Task: estimate the DFT-r2SCAN result for β-Ga$_{2}$O$_{3}$(100) covered by ErGa$_{3}$.
Answer: specific interface energy γ$_{i}$ -1.53 J m⁻²

Q: What does DFT-r2SCAN give for AlN(000-1) covered by Yb$_{3}$Ge$_{5}$?
A: The specific interface energy γ$_{i}$ is 1.68 J m⁻².

Q: What does DFT-r2SCAN give for β-Ga$_{2}$O$_{3}$(100) covered by Lu?
A: The specific interface energy γ$_{i}$ is -7.60 J m⁻².

Task: estimate the DFT-r2SCAN result for GaSb(100) covered by TaN.
Answer: specific interface energy γ$_{i}$ 1.06 J m⁻²

Task: estimate the DFT-r2SCAN result for Ge(100) covered by MoN.
Answer: specific interface energy γ$_{i}$ 0.62 J m⁻²

Task: estimate the DFT-r2SCAN result for GaN(0001) covered by CuS$_{2}$.
Answer: specific interface energy γ$_{i}$ 0.54 J m⁻²

Task: estimate the DFT-r2SCAN result for c-BN(001) covered by MoN.
Answer: specific interface energy γ$_{i}$ 1.74 J m⁻²

Task: estimate the DFT-r2SCAN result for ZnO(10-10) covered by Ni$_{2}$In.
Answer: specific interface energy γ$_{i}$ 0.92 J m⁻²

Q: What does DFT-r2SCAN give for ZnO(10-10) with an ErH2 overlayer?
A: The specific interface energy γ$_{i}$ is -3.77 J m⁻².

Q: What does DFT-r2SCAN give for InAlP$_{2}$(001) covered by Rh?
A: The specific interface energy γ$_{i}$ is -1.00 J m⁻².

Q: What does DFT-r2SCAN give for GaN(000-1) covered by ScCu?
A: The specific interface energy γ$_{i}$ is -1.08 J m⁻².

Task: estimate the DFT-r2SCAN result for O-terminated diamond(110) covered by CrSi.
Answer: specific interface energy γ$_{i}$ -2.63 J m⁻²

Task: estimate the DFT-r2SCAN result for 4H-SiC(0001) covered by CuS.
Answer: specific interface energy γ$_{i}$ 0.43 J m⁻²

Task: estimate the DFT-r2SCAN result for InAlAs$_{2}$(001) covered by W.
Answer: specific interface energy γ$_{i}$ 2.10 J m⁻²

Q: What does DFT-r2SCAN give for GaN(10-10) covered by Er?
A: The specific interface energy γ$_{i}$ is -2.77 J m⁻².

Task: estimate the DFT-r2SCAN result for CdZnTe$_{2}$(001) covered by Zr$_{3}$Si$_{2}$.
Answer: specific interface energy γ$_{i}$ 0.22 J m⁻²

Task: estimate the DFT-r2SCAN result for AlN(10-10) covered by Dy.
Answer: specific interface energy γ$_{i}$ -0.44 J m⁻²

Task: estimate the DFT-r2SCAN result for CuAl2 on AlGaN2(0001).
Answer: specific interface energy γ$_{i}$ 0.48 J m⁻²

Q: What does DFT-r2SCAN give for Ga$_{2}$AsSb(001) covered by Sc$_{5}$Sn$_{3}$?
A: The specific interface energy γ$_{i}$ is -0.66 J m⁻².

Task: estimate the DFT-r2SCAN result for AlGaAs$_{2}$(001) covered by C$_{49}$-TiSi$_{2}$.
Answer: specific interface energy γ$_{i}$ 0.42 J m⁻²

Q: What does DFT-r2SCAN give for 4H-SiC(000-1) covered by CuTe?
A: The specific interface energy γ$_{i}$ is 1.62 J m⁻².

Q: What does DFT-r2SCAN give for ZnO(0001) covered by ErPt$_{3}$?
A: The specific interface energy γ$_{i}$ is -0.66 J m⁻².

Q: What does DFT-r2SCAN give for H-terminated diamond(100) covered by ScSi?
A: The specific interface energy γ$_{i}$ is 1.62 J m⁻².

Task: estimate the DFT-r2SCAN result for Tb on c-BN(110).
Answer: specific interface energy γ$_{i}$ 0.59 J m⁻²